Within r²SCAN with HSE06 band edges, a H interstitial in HfAs2O7 (hafnium pyroarsenate) (P21/c) (optimal growth conditions for forming the defect) is found to have a defect formation energy at the valence band maximum (q = +1) of -2.48 eV, a defect formation energy at the valence band maximum (q = 0) of 2.08 eV and a defect formation energy at the valence band maximum (q = -1) of 5.39 eV. Within r²SCAN, Sn at the Ga position neighboring the O vacancy in InGaZnO4 (IGZO) (P2/m) (chemically ordered alloy) is found to have a metastable (+3/+2) level relative to the valence band maximum of 0.07 eV and a metastable (+2/+1) level relative to the valence band maximum of 0.12 eV.